Calculated properties

CuAlGeSiAs4 (space group I-4) by HSE06 hybrid DFT → computed band gap 0.97 eV